With perturbation theory (r2SCAN), we obtain for BaIn4Se7 [Pmn2_1, #31] a high-frequency dielectric constant used as input to AMSET of 6.6.

Calculations on Y3ZrN4 [Cmmm, #65] with linear response in r2SCAN yield a λ_e-ph of 0.34.